DFT results

monoclinic ScIn$_7$Si$_8$O$_{28}$ in C2; r2SCANh; theoretical band gap including spin-orbit coupling: 4.78 eV; mass per unit volume: 4.85 g/cc; decomposition energy ΔE$_d$ (compound minus competing phases): 1 meV per atom
hexagonal NaAg$_7$Al$_8$O$_{16}$ in P-6m2; HSE06 hybrid DFT; theoretical band gap including spin-orbit coupling: 2.96 eV; mass per unit volume: 5.89 g/cc; decomposition energy ΔE$_d$ (compound minus competing phases): 36 meV per atom
Be16Si16BiAs31 in C2; HSEsol; theoretical band gap including spin-orbit coupling: 1.27 eV; mass per unit volume: 4.33 g/cc; decomposition energy ΔE$_d$ (compound minus competing phases): 16 meV per atom
orthorhombic Ba$_7$SrNb$_{16}$O$_{48}$ in Fmm2; r2SCANh; theoretical band gap including spin-orbit coupling: 3.42 eV; mass per unit volume: 5.55 g/cc; decomposition energy ΔE$_d$ (compound minus competing phases): 39 meV per atom
monoclinic Rb$_8$Na$_{16}$Sb$_8$Se$_{31}$S in Cm; HSEsol; theoretical band gap including spin-orbit coupling: 2.52 eV; mass per unit volume: 3.74 g/cc; decomposition energy ΔE$_d$ (compound minus competing phases): 0 meV per atom
monoclinic Mg$_7$CdGa$_{16}$Te$_{16}$Se$_{16}$ in C2; HSEsol; theoretical band gap including spin-orbit coupling: 2.11 eV; mass per unit volume: 4.95 g/cc; decomposition energy ΔE$_d$ (compound minus competing phases): 31 meV per atom
monoclinic Al$_{15}$C$_8$SbS$_8$ in C2; r2SCANh; theoretical band gap including spin-orbit coupling: 0.46 eV; mass per unit volume: 2.94 g/cc; decomposition energy ΔE$_d$ (compound minus competing phases): 134 meV per atom
monoclinic Ca$_8$Sn$_{15}$SiO$_{40}$ in Cm; HSE06 hybrid DFT; theoretical band gap including spin-orbit coupling: 3.20 eV; mass per unit volume: 5.14 g/cc; decomposition energy ΔE$_d$ (compound minus competing phases): 116 meV per atom
triclinic CaZn$_{15}$Ta$_8$N$_{24}$ in P1; r2SCANh; theoretical band gap including spin-orbit coupling: 3.45 eV; mass per unit volume: 7.59 g/cc; decomposition energy ΔE$_d$ (compound minus competing phases): 13 meV per atom
inverse spinel dizinc stannate in Imma, temperature: 300, carriers: electrons, doping: 19; r2SCAN's bands with HSE06's correction to the gap (with spin-orbit coupling); theoretical band gap including spin-orbit coupling: 2.86 eV
tetragonal Ag$_{16}$ScIn$_7$Al$_8$Se$_{32}$ in I-4; HSEsol; theoretical band gap including spin-orbit coupling: 1.59 eV; mass per unit volume: 5.40 g/cc; decomposition energy ΔE$_d$ (compound minus competing phases): 11 meV per atom
La15ScGa16O48 in R32; HSE06 hybrid DFT; theoretical band gap including spin-orbit coupling: 5.46 eV; mass per unit volume: 7.13 g/cc; decomposition energy ΔE$_d$ (compound minus competing phases): 46 meV per atom
monoclinic NaAg$_7$Rh$_8$S$_{16}$ in Cm; r2SCANh; theoretical band gap including spin-orbit coupling: 1.46 eV; mass per unit volume: 5.69 g/cc; decomposition energy ΔE$_d$ (compound minus competing phases): 19 meV per atom
triclinic Bi$_{16}$O$_{16}$(SO$_3$)$_7$(SeO$_3$) in P1; HSE06 hybrid DFT; theoretical band gap including spin-orbit coupling: 3.31 eV; mass per unit volume: 7.65 g/cc; decomposition energy ΔE$_d$ (compound minus competing phases): 111 meV per atom
tetragonal Mg$_4$Hg$_3$CdSi$_8$P$_{16}$ in I-4; r2SCANh; theoretical band gap including spin-orbit coupling: 2.24 eV; mass per unit volume: 3.81 g/cc; decomposition energy ΔE$_d$ (compound minus competing phases): 0 meV per atom
tetragonal Ba$_4$Zr$_3$TiO$_{12}$ in I4mm; r2SCANh; theoretical band gap including spin-orbit coupling: 3.96 eV; mass per unit volume: 6.20 g/cc; decomposition energy ΔE$_d$ (compound minus competing phases): 10 meV per atom
LuAg40Sb7S32 in Cm; r2SCANh; theoretical band gap including spin-orbit coupling: 1.47 eV; mass per unit volume: 6.19 g/cc; decomposition energy ΔE$_d$ (compound minus competing phases): 26 meV per atom
monoclinic Rb$_{16}$Li$_7$AuAl$_8$H$_{48}$ in C2/m; r2SCANh; theoretical band gap including spin-orbit coupling: 2.14 eV; mass per unit volume: 2.65 g/cc; decomposition energy ΔE$_d$ (compound minus competing phases): 28 meV per atom
orthorhombic Pb$_8$HfTi$_7$O$_{32}$ in Fmm2; HSE06 hybrid DFT; theoretical band gap including spin-orbit coupling: 2.65 eV; mass per unit volume: 7.66 g/cc; decomposition energy ΔE$_d$ (compound minus competing phases): 88 meV per atom
triclinic Sr$_{16}$MgZn$_7$P$_{16}$ in P1; HSEsol; theoretical band gap including spin-orbit coupling: 1.51 eV; mass per unit volume: 3.99 g/cc; decomposition energy ΔE$_d$ (compound minus competing phases): 1 meV per atom
triclinic YSc$_{15}$In$_{16}$S$_{48}$ in P1; HSE06+D3; theoretical band gap including spin-orbit coupling: 2.62 eV; mass per unit volume: 3.82 g/cc; decomposition energy ΔE$_d$ (compound minus competing phases): 54 meV per atom
monoclinic In$_{12}$TaSb$_3$O$_{28}$ in C2/m; HSE06 hybrid DFT; theoretical band gap including spin-orbit coupling: 2.49 eV; mass per unit volume: 7.38 g/cc; decomposition energy ΔE$_d$ (compound minus competing phases): 82 meV per atom
triclinic Si$_8$Se$_7$S in P-1; HSE06 hybrid DFT; theoretical band gap including spin-orbit coupling: 0.54 eV
orthorhombic Ba$_8$Sr$_8$HfTi$_{15}$O$_{48}$ in Imm2; r2SCANh; theoretical band gap including spin-orbit coupling: 3.14 eV; mass per unit volume: 5.77 g/cc; decomposition energy ΔE$_d$ (compound minus competing phases): 15 meV per atom